DFT results

[DFT (PBEsol)] OH-terminated amorphous SiO2 (4.1 OH nm⁻²), band of the O-H stretch of hydrogen-bonded OH bonded to Mo and Si (one mode per cell) at the reacting site before the step O-H* + O-MoOCl3* → (O)2MoOCl2* + HCl (earlier: MoOCl4 binds at O-H and loses Cl as HCl), cell area 1.5 nm² (remark: not checked against measurements; one small patch, and a learned potential made the glass; rough, from few k-points): infrared intensity (per cell, summed over both in-plane directions) = 1000 km/mol